[r2SCAN] CsSc₄SnO₂Te₂ (space group P3̄m1, #164), (101̄2) surface plane: γ_surf = 0.12 J/m^2
[r2SCAN] α-titanium monoxide (space group C2/m, #12), (010) surface plane: γ_surf = 1.37 J/m^2
[r2SCAN] TiGaSb (space group P4/nmm, #129), (001) surface plane: γ_surf = 0.51 J/m^2
[r2SCAN] CoGaAl2O6 (space group R3), (11-20) surface, no spin (remark: may be polar): γ_surf = 2.18 J/m^2
[r2SCAN] Ba₆Sn₅O₁₆ (space group I4/mmm, #139), (001) surface plane: γ_surf = 0.53 J/m^2
[r2SCAN] Ba₃MgSi₂O₈ (space group P3̄, #147), (101̄0) surface plane: γ_surf = 0.89 J/m^2
[r2SCAN] Bi₈Ge₃O₁₈ (space group P1, #1), (510) surface plane: γ_surf = 0.61 J/m^2
[r2SCAN] FePdP (space group P6̄2m, #189), (202̄1) surface plane: γ_surf = 1.24 J/m^2